r2SCAN gives BaSr2Bi2 (P-3m1) (on the lattice of BaSr2Sb2) a wavenumber of the lowest-lying optical phonon at the Brillouin zone centre (negative if imaginary) of 52.94 cm-1.
HSE06 predicts that MnSnAl (P4_2/mmc, #131) (remark: doubtful) has a wavenumber of the lowest-lying optical phonon at the Brillouin zone centre (negative if imaginary) of -32.28 cm-1.